Calculated properties

DFT (LDA) gives PbSnTe2 in No. 123 an elastic modulus C44 of 16.76 GPa, a VRH Poisson's ratio of 0.243, a longitudinal sound velocity vl (polycrystalline) of 3.479 km s⁻¹, a vt (polycrystal) of 2.027 km s⁻¹ and a Debye temperature ΘD from the average sound velocity of 211.1 K. Experiment gives Pb0.50Sn0.50Te (alloy, NaCl structure, Fm-3m) a Debye temperature of 181.7 K (from elastic constants, from room-temperature elastic constants). EAM (force field) gives Fe3Co3Pt4 in No. 156 an elastic modulus C44 of 58.65 GPa, a VRH Poisson's ratio of 0.375, a longitudinal sound velocity vl (polycrystalline) of 4.301 km s⁻¹, a vt (polycrystal) of 1.924 km s⁻¹ and a Debye temperature ΘD from the average sound velocity of 277.1 K. PET-MAD-S 1.6 (machine-learned potential) gives Al5P2AsSb2 in No. 160 (R3m site ordering, fraction of unlike pairs = 21%) an elastic modulus C44 of 32.55 GPa, a frequency of the highest optical mode at Γ in the computed cell of 448.8 cm⁻¹, an energy difference ΔE with respect to the R3m arrangement having 29% dissimilar-atom pairs of -1.055 meV atom⁻¹, a VRH Poisson's ratio of 0.263, an empirically predicted hardness HV of 5.416 GPa and a longitudinal sound velocity vl (polycrystalline) of 5.637 km s⁻¹. GFN1-xTB (tight binding) predicts that BAl4P4As in I-4 has an elastic modulus C44 of 54.32 GPa, a VRH Poisson's ratio of 0.276, an empirically predicted hardness HV of 6.383 GPa, a longitudinal sound velocity vl (polycrystalline) of 7.058 km s⁻¹, a vt (polycrystal) of 3.927 km s⁻¹ and a Debye temperature ΘD from the average sound velocity of 485.9 K. PET-OMAD-S (machine-learned potential) gives AgAlHfSe4 in No. 82 an elastic modulus C44 of 13.77 GPa, a VRH Poisson's ratio of 0.326, a longitudinal sound velocity vl (polycrystalline) of 2.696 km s⁻¹, a vt (polycrystal) of 1.370 km s⁻¹ and a Debye temperature ΘD from the average sound velocity of 152.9 K. PET-OMAD-S (machine-learned potential) gives Ag6ZnGa in P-6m2 an elastic modulus C44 of 22.89 GPa, a VRH Poisson's ratio of 0.378, a longitudinal sound velocity vl (polycrystalline) of 3.838 km s⁻¹, a vt (polycrystal) of 1.703 km s⁻¹ and a Debye temperature ΘD from the average sound velocity of 226.6 K. PET-MAD-S 1.6 (machine-learned potential) predicts that MgPd5Cd2 in No. 139 has an elastic modulus C44 of 74.58 GPa, a VRH Poisson's ratio of 0.354, a longitudinal sound velocity vl (polycrystalline) of 4.138 km s⁻¹, a vt (polycrystal) of 1.966 km s⁻¹ and a Debye temperature ΘD from the average sound velocity of 260.7 K. MACE-MPA-0 (machine-learned potential) gives Sr4ZnCdSn4O2S12 in No. 81 an elastic modulus C44 of 16.15 GPa, a VRH Poisson's ratio of 0.277, a longitudinal sound velocity vl (polycrystalline) of 4.074 km s⁻¹, a vt (polycrystal) of 2.263 km s⁻¹ and a Debye temperature ΘD from the average sound velocity of 253.4 K. PET-OMat-S (machine-learned potential) gives Hf4MgGaN2 in No. 187 an elastic modulus C44 of 59.23 GPa, a VRH Poisson's ratio of 0.260, a longitudinal sound velocity vl (polycrystalline) of 4.556 km s⁻¹, a vt (polycrystal) of 2.596 km s⁻¹ and a Debye temperature ΘD from the average sound velocity of 337.7 K. PET-MAD-S 1.6 (machine-learned potential) gives LiZnIn2 in No. 166 an elastic modulus C44 of 15.38 GPa, a VRH Poisson's ratio of 0.384, a longitudinal sound velocity vl (polycrystalline) of 2.994 km s⁻¹, a vt (polycrystal) of 1.300 km s⁻¹ and a Debye temperature ΘD from the average sound velocity of 159.8 K. Stillinger-Weber (force field) predicts that Zn4S2SeTe in No. 156 has an elastic modulus C44 of 28.35 GPa, a VRH Poisson's ratio of 0.337, a longitudinal sound velocity vl (polycrystalline) of 5.504 km s⁻¹, a vt (polycrystal) of 2.731 km s⁻¹ and a Debye temperature ΘD from the average sound velocity of 321.3 K. MACE-MPA-0 (machine-learned potential) gives Ta3WTi2C6 in P-3m1 an elastic modulus C44 of 224.5 GPa, a VRH Poisson's ratio of 0.256, a longitudinal sound velocity vl (polycrystalline) of 7.181 km s⁻¹, a vt (polycrystal) of 4.115 km s⁻¹ and a Debye temperature ΘD from the average sound velocity of 616.9 K.